{"formula": "VNi", "sg": "P4/nmm", "xc": "LDA", "electronic density of states near the Fermi level (within about 0.2 eV) [states/eV per atom]": 0.913, "mean Fermi speed [10⁵ m/s]": 2.721}
{"formula": "Sc₅Al₃", "sg": "I4/mmm", "case": "(100)-oriented surface, film thickness 10.9 Å", "xc": "HSE06", "electronic density of states near the Fermi level (within about 0.2 eV) [states/eV per atom]": 0.765}
{"formula": "NiAuZn3", "sg": "P21/m", "case": "(010) surface, 3.7 Å film", "xc": "GGA-PBEsol", "electronic density of states near the Fermi level (within about 0.2 eV) [states/eV per atom]": 0.442}
{"formula": "MgNi₄Ga₃", "sg": "R3̄m", "xc": "r2SCAN+rVV10", "electronic density of states near the Fermi level (within about 0.2 eV) [states/eV per atom]": 0.422}
{"formula": "La4As2TeS", "sg": "Imma", "case": "(110) surface, 6.1 Å film", "xc": "r²SCAN", "electronic density of states near the Fermi level (within about 0.2 eV) [states/eV per atom]": 0.536}
{"formula": "Ca2AlF8", "sg": "C2/m", "case": "(100) surface, 13.1 Å film", "xc": "r2SCAN+D3(BJ)-ATM", "electronic density of states near the Fermi level (within about 0.2 eV) [states/eV per atom]": 0.996}
{"formula": "Nb₂RuAl₃", "case": "(10-10) film, ~13 Å thick, indexed on the ordered crystal's axes, outermost Al replaced by Si", "xc": "HISS+SOC", "electronic density of states near the Fermi level (within about 0.2 eV) [states/eV per atom]": 0.429}
{"formula": "ScPdSi", "case": "(11-20) film, ~11 Å thick, indexed on the ordered crystal's axes", "xc": "r²SCAN", "electronic density of states near the Fermi level (within about 0.2 eV) [states/eV per atom]": 0.417}
{"formula": "LaYAl2", "sg": "P4/mmm", "case": "(110) surface, 15.5 Å film", "xc": "GGA-PBEsol", "electronic density of states near the Fermi level (within about 0.2 eV) [states/eV per atom]": 0.537}
{"formula": "Co3Pt4Ni", "sg": "I4/mmm", "case": "(100) surface, 9.4 Å film", "xc": "HSE06", "electronic density of states near the Fermi level (within about 0.2 eV) [states/eV per atom]": 0.292, "spin polarization near EF [%]": -16.04, "maximum local spin moment [μ_B]": 2.661}
{"formula": "MgRh₂Si", "sg": "Cmcm", "case": "(001)-oriented surface, film thickness 10.5 Å", "xc": "HSE06", "electronic density of states near the Fermi level (within about 0.2 eV) [states/eV per atom]": 0.324}
{"formula": "BaEu₂NiO₅", "sg": "Immm", "case": "(100)-oriented surface, film thickness 7.5 Å", "xc": "r²SCAN", "electronic density of states near the Fermi level (within about 0.2 eV) [states/eV per atom]": 0.537, "spin polarization near EF [%]": 100, "maximum local spin moment [μ_B]": 6.274}
{"formula": "Ti2ZnN", "sg": "Cmcm", "case": "(001) surface, 4.1 Å film", "xc": "LDA", "electronic density of states near the Fermi level (within about 0.2 eV) [states/eV per atom]": 0.725}
{"formula": "MgSc₂Hf", "sg": "P4/mmm", "case": "(110)-oriented surface, film thickness 6.8 Å", "xc": "r2SCAN+SOC", "electronic density of states near the Fermi level (within about 0.2 eV) [states/eV per atom]": 1.404}
{"formula": "IrPdSi2", "sg": "P21/m", "case": "(010) surface, 5.3 Å film", "xc": "LDA", "electronic density of states near the Fermi level (within about 0.2 eV) [states/eV per atom]": 0.376}
{"formula": "TaIr₃", "sg": "R3̄m", "case": "(0001)-oriented surface, film thickness 11.1 Å", "xc": "LDA", "electronic density of states near the Fermi level (within about 0.2 eV) [states/eV per atom]": 0.726}
{"formula": "Mg₃Y₂Co₂", "sg": "Cmmm", "xc": "GGA-PBEsol", "electronic density of states near the Fermi level (within about 0.2 eV) [states/eV per atom]": 0.740}
{"formula": "Ca₂Ir₂In", "case": "(100) film, ~10 Å thick, indexed on the ordered crystal's axes, outermost Ca replaced by Ba", "xc": "r²SCAN", "electronic density of states near the Fermi level (within about 0.2 eV) [states/eV per atom]": 0.508}
{"formula": "Ta₂MoPd", "sg": "P4/mmm", "xc": "WC", "electronic density of states near the Fermi level (within about 0.2 eV) [states/eV per atom]": 0.829, "mean Fermi speed [10⁵ m/s]": 4.227}
{"formula": "SrTaIr", "sg": "P4/nmm", "case": "(100) surface, 11.3 Å film", "xc": "HSE06", "electronic density of states near the Fermi level (within about 0.2 eV) [states/eV per atom]": 0.575}
{"formula": "Zr₂NiCu", "sg": "P2₁/m", "case": "(001)-oriented surface, film thickness 11.9 Å", "xc": "HSEsol+SOC", "electronic density of states near the Fermi level (within about 0.2 eV) [states/eV per atom]": 0.592}
{"formula": "Ru₄FeIr₄", "sg": "I4/mmm", "case": "(101)-oriented surface, film thickness 13.6 Å", "xc": "GGA-PBEsol", "electronic density of states near the Fermi level (within about 0.2 eV) [states/eV per atom]": 1.127, "spin polarization near EF [%]": -2.24, "maximum local spin moment [μ_B]": 2.459}
{"formula": "MnNi2Al3", "sg": "P4/mmm", "case": "(110) surface, 5.9 Å film", "xc": "optPBE-vdW", "electronic density of states near the Fermi level (within about 0.2 eV) [states/eV per atom]": 0.633, "spin polarization near EF [%]": -10.64, "maximum local spin moment [μ_B]": 2.780}
{"formula": "TaCo₂Ni", "case": "(100) film, thickness ~9 Å, Ru replacing the outermost Co atoms", "xc": "GGA-PBEsol", "electronic density of states near the Fermi level (within about 0.2 eV) [states/eV per atom]": 1.088, "spin polarization near EF [%]": -18.69, "maximum local spin moment [μ_B]": 0.928}